At the PBEsol level, NaGaVO4 [I-4] shows an E_f of -2.02 eV/atom. At the r2SCAN level, CdZn3O4 [Amm2] shows a wavenumber of the lowest-lying optical phonon at the Brillouin zone centre (negative if imaginary) of 37.60 cm⁻¹, an average lattice thermal conductivity at 300 K of 7.648 W/mK and an average lattice thermal conductivity of the isotopically pure crystal at 300 K of 7.883 W/mK. According to LAK, ScGaAl2N4 [R3m] (+0.75% equibiaxial strain in (0001)) has a calculated smallest valence-to-conduction band gap at the same k-point of 3.486 eV. At the PBEsol level, Zr2CO [P4mm] (remark: without LO-TO splitting) shows a highest Γ-point phonon frequency of 568 cm⁻¹. According to PET-OMAD-S (machine-learned potential), Li2PdGa [F-43m] has a volume per atom of 13.6 Å³/atom. According to TM, Hf4RhZn [P4/mmm] (+2% equibiaxial strain in (001)) has an electronic DOS in a window of about ±0.2 eV centered on the Fermi energy of 0.621 states/eV per atom, a strain energy Es of 8.728 meV atom⁻¹ and a mean in-plane normal stress in the tension-positive convention of 3.929 GPa. At the WC level, Y2PdSi [Amm2] (remark: doubtful: the cell isn't fully relaxed) shows a volume per atom of 21.8 Å³/atom. At the optB88-vdW level, zinc monoxide (ZnO) [I4cm] (ε_biax = -4.5% in the (110) plane, all other strains zero) shows a calculated band gap Eg of 1.33 eV. Experimentally, unstrained ZnO (phase not stated) has a band gap of 3.37 eV (direct, bulk, approximate). At the HSE06 level, CuAl4InO8 [R3m] shows a ρ of 4.929 g/cm³, an average nearest-neighbor distance of 1.879 Å, a length of lattice vector a of 5.714 Å, a c of 14.81 Å and a mean bond length between the In site and its 6 nearest neighbours of 2.119 Å. At the r2SCAN level, rock-salt manganese monoselenide (remark: not the ground state; without LO-TO splitting) shows a highest Γ-point phonon frequency of 127 cm⁻¹. According to PET-OMat-S (machine-learned potential), γ-magnesium orthogermanate has a wavenumber of the lowest-lying optical phonon at the Brillouin zone centre (negative if imaginary) of 196.6 cm⁻¹, an average lattice thermal conductivity at 300 K of 29.40 W/mK and an average lattice thermal conductivity of the isotopically pure crystal at 300 K of 30.63 W/mK. According to HSE06+D3(BJ), PtCl2Br2 [P2/m] (remark: doubtful) has an E_f of -0.51 eV/atom. According to PBEsol, MgHg2Be2S5 [Imm2] (remark: without LO-TO splitting) has a highest Γ-point phonon frequency of 557 cm⁻¹. At the SCAN+rVV10 level, Sc2S3 [R-3] shows a volume per atom of 21.5 Å³/atom. At the PBEsol level, CoPt [R-3m] (lattice parameters set to RhPt values) (remark: without LO-TO splitting) shows a highest Γ-point phonon frequency of 231 cm⁻¹. According to r2SCAN, Na2MgHfTe4 [P2/m] has a volume per atom of 28.9 Å³/atom.